crystal & symmetry & case & method & result \\
\hline
Zr$_6$CrN$_7$ & R$\bar{3}$m, rhombohedral & neutral zirconium vacancy (site 2 of 3), 42-atom cell & r²SCAN & density of states within about 0.4 eV of the Fermi energy 0.268 states/eV per atom; spin polarisation near the Fermi level -9.60 %; largest single-site spin moment (m$_{max}$) 2.386 Bohr magnetons \\
rhombohedral elemental antimony & - & yttrium substitutional, 6.25% Y & r²SCAN & density of states within about 0.4 eV of the Fermi energy 0.147 states/eV per atom \\
Hf$_3$Co$_7$Ni$_2$ & C2/m, monoclinic & - & r²SCAN & density of states within about 0.4 eV of the Fermi energy 0.806 states/eV per atom; spin polarisation near the Fermi level -41.10 %; largest single-site spin moment (m$_{max}$) 1.537 Bohr magnetons \\
Sc$_2$ZrIr$_9$ & P4/mmm, tetragonal & neutral nitrogen interstitial, 24-atom cell & PBEsol & density of states within about 0.4 eV of the Fermi energy 0.697 states/eV per atom \\